Computed values

formula, space group, functional, result
Cs2TlRuCl6, Fm-3m, r²SCAN+rVV10, DOS effective mass m_d* of the conduction band 4.7 m0; N_c at 300 K 2.6e+20 cm^-3; energy distance to the next-lowest conduction band with the same spin orientation 1.07 eV; energy of the opposite-spin conduction band minimum above the CBM 0.91 eV; m_h* 5.7 m0; valence-band density-of-states effective mass 5.3 m0
Mg3MnSe4, P2/c, DFT-r2SCAN, DOS effective mass m_d* of the conduction band 0.67 m0; N_c at 300 K 1.4e+19 cm^-3; energy distance to the next-lowest conduction band with the same spin orientation 0.00 eV; m_h* 0.85 m0; valence-band density-of-states effective mass 1.0 m0; N_v at 300 K 2.6e+19 cm^-3
MgSnF4, C2/c, DFT-r2SCAN, DOS effective mass m_d* of the conduction band 0.60 m0; N_c at 300 K 1.2e+19 cm^-3; E_CB2 − E_CB1 0.69 eV; m_h* 2.8 m0; valence-band density-of-states effective mass 4.5 m0; N_v at 300 K 2.4e+20 cm^-3
Tl2Cd2TeO6, C2/m, DFT-r2SCAN, DOS effective mass m_d* of the conduction band 0.27 m0; N_c at 300 K 3.5e+18 cm^-3; E_CB2 − E_CB1 1.62 eV; m_h* 0.84 m0; valence-band density-of-states effective mass 1.7 m0; N_v at 300 K 5.6e+19 cm^-3
Sr3HfGe2O9, P-3m1, DFT-r2SCAN, DOS effective mass m_d* of the conduction band 0.34 m0; N_c at 300 K 4.9e+18 cm^-3; E_CB2 − E_CB1 2.18 eV; m_h* 1.9 m0; valence-band density-of-states effective mass 3.8 m0; N_v at 300 K 1.8e+20 cm^-3
Cs2KPaSe4, P2/m, r²SCAN+rVV10, DOS effective mass m_d* of the conduction band 13 m0; N_c at 300 K 1.2e+21 cm^-3; E_CB2 − E_CB1 0.00 eV; m_h* 1.2 m0; valence-band density-of-states effective mass 1.2 m0; N_v at 300 K 3.4e+19 cm^-3
C19H14Cl2O2, P-1, r²SCAN+rVV10, DOS effective mass m_d* of the conduction band 9.3 m0; N_c at 300 K 7.2e+20 cm^-3; E_CB2 − E_CB1 0.01 eV; m_h* 14 m0; valence-band density-of-states effective mass 8.7 m0; N_v at 300 K 6.5e+20 cm^-3
NaIn(SeO3)2, Pnma, DFT-r2SCAN, DOS effective mass m_d* of the conduction band 1.0 m0; N_c at 300 K 2.5e+19 cm^-3; E_CB2 − E_CB1 0.04 eV; m_h* 3.6 m0; valence-band density-of-states effective mass 8.5 m0; N_v at 300 K 6.3e+20 cm^-3
C4H16Cl2N8NiS4, I4, r²SCAN+rVV10, DOS effective mass m_d* of the conduction band 9.8 m0; N_c at 300 K 7.7e+20 cm^-3; energy distance to the next-lowest conduction band with the same spin orientation 0.09 eV; m_h* 21 m0; valence-band density-of-states effective mass 12 m0; N_v at 300 K 1e+21 cm^-3
CaV2(PO4)3, C2, r²SCAN+U, DOS effective mass m_d* of the conduction band 10 m0; N_c at 300 K 8e+20 cm^-3; energy distance to the next-lowest conduction band with the same spin orientation 0.00 eV; valence-band density-of-states effective mass 15 m0; N_v at 300 K 1.5e+21 cm^-3; energy offset ΔE to the next same-spin valence band 0.00 eV
Cs2MnGaH6, P-3m1, DFT-r2SCAN, DOS effective mass m_d* of the conduction band 4.2 m0; N_c at 300 K 2.2e+20 cm^-3; E_CB2 − E_CB1 0.00 eV; m_h* 6.1 m0; valence-band density-of-states effective mass 9.7 m0; N_v at 300 K 7.6e+20 cm^-3
RbNa2AuO2, Pnnm, DFT-r2SCAN, DOS effective mass m_d* of the conduction band 2.1 m0; N_c at 300 K 7.4e+19 cm^-3; E_CB2 − E_CB1 0.00 eV; m_h* 14 m0; valence-band density-of-states effective mass 23 m0; N_v at 300 K 2.8e+21 cm^-3
BaLuCo4O7, Cc, r²SCAN+U, DOS effective mass m_d* of the conduction band 17 m0; N_c at 300 K 1.8e+21 cm^-3; energy distance to the next-lowest conduction band with the same spin orientation 0.00 eV; m_h* 8.7 m0; valence-band density-of-states effective mass 5.5 m0; N_v at 300 K 3.2e+20 cm^-3
NaBrCl3, P1, r²SCAN+rVV10, DOS effective mass m_d* of the conduction band 7.7 m0; N_c at 300 K 5.4e+20 cm^-3; E_CB2 − E_CB1 0.15 eV; m_h* 2.6 m0; valence-band density-of-states effective mass 7.2 m0; N_v at 300 K 4.9e+20 cm^-3
Rb2ZnP2Se6, P-1, r²SCAN+rVV10, DOS effective mass m_d* of the conduction band 1.7 m0; N_c at 300 K 5.7e+19 cm^-3; E_CB2 − E_CB1 0.15 eV; m_h* 2.5 m0; valence-band density-of-states effective mass 3.4 m0; N_v at 300 K 1.6e+20 cm^-3
Ti7Br16, P21/c, r²SCAN+U+rVV10, DOS effective mass m_d* of the conduction band 8.2 m0; N_c at 300 K 5.9e+20 cm^-3; energy distance to the next-lowest conduction band with the same spin orientation 0.00 eV; energy of the opposite-spin conduction band minimum above the CBM 1.16 eV; m_h* 7.8 m0; valence-band density-of-states effective mass 8.7 m0
C15H8O7S, P-1, r²SCAN+rVV10, DOS effective mass m_d* of the conduction band 2.8 m0; N_c at 300 K 1.2e+20 cm^-3; E_CB2 − E_CB1 0.41 eV; m_h* 14 m0; valence-band density-of-states effective mass 12 m0; N_v at 300 K 1e+21 cm^-3
TlZnAsO4, P21, DFT-r2SCAN, DOS effective mass m_d* of the conduction band 1.5 m0; N_c at 300 K 4.4e+19 cm^-3; E_CB2 − E_CB1 0.14 eV; m_h* 4.3 m0; valence-band density-of-states effective mass 8.3 m0; N_v at 300 K 6e+20 cm^-3
Tl2NdPmSe4, P2/m, r²SCAN+rVV10, DOS effective mass m_d* of the conduction band 1.7 m0; N_c at 300 K 5.7e+19 cm^-3; E_CB2 − E_CB1 0.02 eV; m_h* 0.29 m0; valence-band density-of-states effective mass 0.29 m0; N_v at 300 K 3.9e+18 cm^-3
KCuPu2S4, Cmcm, DFT-r2SCAN, DOS effective mass m_d* of the conduction band 3.8 m0; N_c at 300 K 1.9e+20 cm^-3; energy distance to the next-lowest conduction band with the same spin orientation 0.00 eV; m_h* 2.4 m0; valence-band density-of-states effective mass 2.4 m0; N_v at 300 K 9.5e+19 cm^-3
Zn6VO4(PO4)3, P1, DFT-r2SCAN, DOS effective mass m_d* of the conduction band 9.9 m0; N_c at 300 K 7.8e+20 cm^-3; E_CB2 − E_CB1 0.06 eV; m_h* 5.9 m0; valence-band density-of-states effective mass 7.0 m0; N_v at 300 K 4.7e+20 cm^-3
RbTa3O6(TeO3)2, Pbcm, DFT-r2SCAN, DOS effective mass m_d* of the conduction band 3.5 m0; N_c at 300 K 1.6e+20 cm^-3; E_CB2 − E_CB1 0.00 eV; m_h* 5.7 m0; valence-band density-of-states effective mass 6.2 m0; N_v at 300 K 3.8e+20 cm^-3
Li3In(AsO4)2, C2/m, DFT-r2SCAN, DOS effective mass m_d* of the conduction band 0.46 m0; N_c at 300 K 7.8e+18 cm^-3; E_CB2 − E_CB1 2.39 eV; m_h* 2.7 m0; valence-band density-of-states effective mass 7.0 m0; N_v at 300 K 4.7e+20 cm^-3
C5H6N2O2, Ibam, r²SCAN+rVV10, DOS effective mass m_d* of the conduction band 8.3 m0; N_c at 300 K 6e+20 cm^-3; E_CB2 − E_CB1 0.00 eV; m_h* 8.5 m0; valence-band density-of-states effective mass 9.5 m0; N_v at 300 K 7.4e+20 cm^-3